Computed values

Calculations on Er4O4S3 [Amm2, no. 38] with r2SCAN+rVV10 (remark: 4f moments left out) yield a total magnetic moment per atom of 0.00 Bohr magnetons per atom. With r2SCAN meta-GGA, we obtain for Sc3ReO [C2/m, no. 12] a calculated density of 6.91 g/cm^3, a ΔE vs. competing phases of 21 meV/atom, an E_coh of 5.87 eV per atom and a DOS at EF of 0.54 per eV per atom. Calculations on Mn4Fe3Al [Fmmm] (double counting: fixed, bands: r2scan, kelvin: 600) with r2SCAN+DMFT at 600 K with a fixed double counting, paramagnetic, with an assumed rate for phonons yield a dc resistivity ρ at T = 600 K (DMFT) of 88 μΩ·cm and a thermopower S (DMFT, PM phase, 600 K) of -1 μV/K. Calculations on Cd4Te3Se [I-42m] (bands: hse06, direction: fastest, kelvin: 300, field: 100, length: 50) with ensemble Monte Carlo (on r2SCAN's valleys corrected by HSE06) yield a peak electron drift velocity of 1.59 10⁷ cm/s, an E-field to attain 90% of max. electron velocity of 11 kV/cm, a field E_peak of maximum electron drift velocity of 15 kV/cm, a percentage fall in electron velocity from its maximum on doubling the field of 32 %, a drift velocity of electrons in an electric field of 100 kV/cm of 0.51 10⁷ cm/s and an ensemble-averaged electron energy at a field strength of 100 kV/cm of 1.336 eV.